r²SCAN+U gives La3NpO7 (P-1) an average net Bader charge per La atom of 2.15 e, an average net Bader charge per Np atom of 2.66 e and an average net Bader charge per O atom of -1.30 e.
r2SCAN meta-GGA gives La2Ni4Cu5 (Fmmm) a 5d-projected local density of states at the Fermi level per eV per lanthanum atom of 0.50, a 4f-projected local density of states at the Fermi level per eV per lanthanum atom of 0.046, a 3d-projected local density of states at the Fermi level per eV per nickel atom of 0.40 and a 3d-projected local density of states at the Fermi level per eV per copper atom of 0.10.
r2SCAN meta-GGA gives Ca3PdSi3 (Cmcm) an optical absorption per unit volume of a small spherical particle in water between 400 and 700 nm of 18 μm²/μm³ and an optical absorption per unit volume of a small spherical particle in water between 700 and 1350 nm of 4.4 μm²/μm³.
r²SCAN+rVV10 gives Cs3Tl3CdCl8 (R-3m) a zz component of the Cs electric-field-gradient tensor in its principal axis system of 7.49 ×10²¹ V/m², an electric field gradient asymmetry η at the cesium nucleus of 0.67, a magnitude of e²qQ/h at the Cs site of 0.621 MHz, a highest-frequency Cs NQR line of 0.127 MHz, a zz component of the Tl electric-field-gradient tensor in its principal axis system of -7.56 ×10²¹ V/m² and an electric field gradient asymmetry η at the thallium nucleus of 0.85.
HSE06 hybrid DFT predicts that Cd3(AsO4)2 (P-1) has a calculated direct band gap of 3.44 eV and a calculated fundamental gap including spin–orbit effects of 3.32 eV.
r2SCAN meta-GGA gives MnRhIr3 (Cm) a modulus of rigidity of 171 GPa, an E of 426 GPa, a transverse contraction ratio of 0.25, a ρ of 17.5 g/cm^3, a bulk modulus of 279 GPa and a universal anisotropy index A^U of 0.34.
HSE06 hybrid DFT gives C11H12N2S (P-1) a calculated bandgap of 4.34 eV.
HSE06 hybrid DFT gives Cs2LiGdAt6 (Fm-3m) a calculated direct band gap of 3.33 eV and a calculated fundamental gap including spin–orbit effects of 2.71 eV.